PET-OMat-S (machine-learned potential) run on tetragonal FeCo2Pt in P4/mmm, neutral cobalt-on-iron antisite defect (CoFe), 32-site supercell, all Δμ = 0 relative to the elemental phases finished: formation enthalpy = 0.21 eV
LDA run on tetragonal Cs2TeCl4Br2 in I4/mmm, neutral missing bromine atom (VBr), 36-site supercell, all Δμ = 0 relative to the elemental phases (remark: doubtful: it includes the strain energy of another functional's geometry) finished: formation enthalpy = 2.02 eV
PBEsol run on HfPd2Cu in P4/mmm, neutral Pd vacancy, 32-atom cell, from the pure elements finished: formation enthalpy = 2.53 eV
r2SCAN run on monoclinic PbSn4Se5 in C2/m, neutral missing selenium atom (VSe) (next to 1 Pb and 5 Sn), 30-site supercell, all Δμ = 0 relative to the elemental phases finished: formation enthalpy = 2.21 eV
SevenNet-0 (machine-learned potential) run on monoclinic TiNb2WC2 in Pm, neutral missing carbon atom (VC) (next to 2 Nb, 1 Ti and 3 W), 24-site supercell, all Δμ = 0 relative to the elemental phases finished: formation enthalpy = 1.28 eV
PBEsol run on MgTiCu4 in F-43m, neutral Ti vacancy, 24-atom cell, from the pure elements finished: formation enthalpy = 1.21 eV
PET-OMAD-S (machine-learned potential) run on trigonal La10Ge3As3 in P31m, neutral hydrogen in an interstitial position (H(i)), 48-site supercell, all Δμ = 0 relative to the elemental phases finished: formation enthalpy = -0.89 eV
HSE06 run on Ca3Ga3Si in P-1, neutral Ga vacancy (next to 2 Ga), 28-atom cell, from the pure elements (remark: doubtful: it includes the strain energy of another functional's geometry) finished: formation enthalpy = 1.43 eV
HSE06 run on trigonal Ca2Zn6Si3 in P31m, neutral missing calcium atom (VCa), 33-site supercell, all Δμ = 0 relative to the elemental phases (remark: doubtful: it includes the strain energy of another functional's geometry) finished: formation enthalpy = 2.87 eV
r²SCAN+rVV10 run on monoclinic Mn3TeO8 in P2, neutral missing oxygen atom (VO) (site 1 of 4), 24-site supercell, all Δμ = 0 relative to the elemental phases (remark: doubtful: it includes the strain energy of another functional's geometry) finished: formation enthalpy = 3.02 eV
PET-OMAD-S (machine-learned potential) run on tetragonal ordered ZrTiGe0.5Si0.5 in P4mm, neutral titanium-on-zirconium antisite defect (TiZr) (next to 1 Ge and 4 Si), 24-site supercell, all Δμ = 0 relative to the elemental phases finished: formation enthalpy = 0.61 eV
r²SCAN+SOC run on monoclinic ordered InP0.4As0.4Sb0.2 in Cm, neutral antimony-on-indium antisite defect (SbIn) (next to 3 P and 1 Sb), 30-site supercell, all Δμ = 0 relative to the elemental phases (remark: doubtful: it includes the strain energy of another functional's geometry) finished: formation enthalpy = 2.05 eV
r²SCAN+D3(BJ)+SOC run on rhombohedral ZnIn2GeO6 in R3, neutral copper in an interstitial position (Cu(i)), 40-site supercell, all Δμ = 0 relative to the elemental phases (remark: doubtful: it includes the strain energy of another functional's geometry) finished: formation enthalpy = 3.97 eV
PET-OMat-S (machine-learned potential) run on orthorhombic ordered ZnS0.5Se0.25Te0.25 in Pmm2, neutral missing sulfur atom (VS), 32-site supercell, all Δμ = 0 relative to the elemental phases finished: formation enthalpy = 3.44 eV
PBEsol run on triclinic MgCdZn4Te6 in P1, neutral hydrogen in an interstitial position (H(i)), 36-site supercell, all Δμ = 0 relative to the elemental phases finished: formation enthalpy = 1.96 eV
AM05 run on Ta3MoC2 in P3m1, neutral C interstitial, 24-atom cell, from the pure elements (remark: doubtful: it includes the strain energy of another functional's geometry) finished: formation enthalpy = -0.24 eV